Simulation summary

the indium aluminum antimonide In3Al2Sb5 (I-4m2) was studied in DFT (PBEsol), where its volume per atom equals 32.3 Å^3/atom. Within DFT (PBEsol), the yttrium iron arsenide YFe4As2 (P4_2/mnm) is found to have a volume per atom of 13.3 Å^3/atom.